brownmillerite In$_2$Sr$_2$O$_5$
functional: r²SCAN
shear modulus: 46 GPa
E: 121 GPa

MgBi$_4$S$_7$ (No. 164)
functional: r²SCAN+rVV10
bulk elastic modulus: 38 GPa

Mo$_2$BaLi$_2$O$_8$ (No. 15), (100)-oriented surface
functional: r²SCAN
E$_{surf}$: 0.26 J/m²

NbSe2 (P63/mmc), wavelength: 633, thickness: 10
functional: GGA-PBEsol
b* (yellowness/blueness): -6
CIELAB chroma C*$_{ab}$: 6
solar absorptance of a flat surface: 64 %
visible light transmittance of a film 10 nm thick: 40 %
hyperbolic bandwidth: 0.00 eV
reflectance difference between polarizations at 633 nm: 2 points

SnSbSe3 (P21/m)
functional: r²SCAN+rVV10
shear modulus: 9 GPa
E: 26 GPa

1T-RhTe2 (P-3m1), spin-orbit: if heavy
functional: Eliashberg theory (on r²SCAN's linear response, with PBEsol's spin-orbit correction)
isotropic Eliashberg T$_c$: 2.9 K
anisotropic Eliashberg Tc with the r2SCAN functional (incl. SOC correction, if any): 3.0 K
EPC constant λ: 0.74
logarithmic average phonon frequency ω$_{log}$ in r2SCAN, including any spin-orbit correction: 8.9 meV
Sommerfeld coefficient γ (r2SCAN, SOC-corrected where applicable): 7.04 mJ/(mol K²)
r2SCAN London penetration depth λ$_L$ in the clean limit, including any SOC correction: 56 nm
experimental value: RhTe2 (pyrite type, Pa-3): superconducting temperature 1.51 K (low-temperature modification)

In$_3$CdAsSe$_4$ (No. 156)
functional: HSE06 with spin-orbit coupling where it matters, at 300 K
conduction-band DOS effective mass from HSE06: 0.09 m_0

PdNa$_2$P$_2$ (No. 63)
functional: r²SCAN+rVV10
mean atomic volume: 20.8 Å³ per atom

TbPbF$_5$ (No. 156)
functional: r²SCAN
bulk elastic modulus: 70 GPa

V$_3$Cd$_2$AgSr$_2$O$_{12}$ (No. 142)
functional: r²SCAN
E$_{form}$: -2.42 eV/atom

LuHgF5 (P63/m)
functional: PBE0
calculated VBM–CBM gap: 5.63 eV

InSn (I41md)
functional: GGA-PBEsol
E$_{form}$: 0.03 eV/atom

Cs$_3$SbTe$_4$ (No. 62), (111)-oriented surface
functional: r²SCAN+rVV10
E$_{surf}$: 0.23 J/m²

AgCa$_2$O$_3$ (No. 2)
functional: r²SCAN with independent particles and HSE06's gap, at long wavelengths
Δn(ω→0) in the IPA: 2.110
long-wavelength refractive index (IPA): 2.92

Cd$_3$HgTe$_4$ (No. 215), temperature: 300
functional: r²SCAN+rVV10
lattice thermal conductivity along the c axis at room temperature (BTE, r2SCAN): 1.22 W m⁻¹ K⁻¹

In$_2$Zn$_3$F$_8$ (No. 12)
functional: r²SCAN+rVV10
shear modulus: 8 GPa
E: 21 GPa

GaCu$_5$Te$_4$ (No. 121)
functional: r²SCAN+rVV10
mean atomic volume: 22.2 Å³ per atom

Be$_8$Ni$_4$Co (No. 139)
functional: r²SCAN
E$_{form}$: -0.33 eV/atom

Au$_2$Ag$_3$Rb (No. 191), (11$\bar{2}$0)-oriented surface
functional: r²SCAN
E$_{surf}$: 0.69 J/m²

NOBF$_4$ (No. 62), (001)-oriented surface
functional: r²SCAN+rVV10
E$_{surf}$: 0.19 J/m²

CsLaCd2Te2S2 (R-3m)
functional: G0W0 with spin-orbit coupling
calculated VBM–CBM gap: 2.58 eV

In$_2$ZnNF$_5$ (No. 31)
functional: r²SCAN+rVV10
ρ$_{calc}$: 5.66 g/cm³
formation energy ΔE$_{cp}$ relative to the most competing phases: 114 meV/atom
cohesive energy per atom: 3.86 eV/atom

Al$_3$IrNb$_2$ (No. 194)
functional: GGA-PBEsol
calculated VBM–CBM gap: 0.00 eV

GaTi$_2$N MAX phase
functional: r²SCAN
ρ$_{calc}$: 5.78 g/cm³
formation energy ΔE$_{cp}$ relative to the most competing phases: -42 meV/atom
cohesive energy per atom: 5.57 eV/atom
electronic density of states at the Fermi level N(E$_F$): 0.41 per eV per atom
experimental value: density 5.75 g/cm³ (hexagonal, from lattice parameters)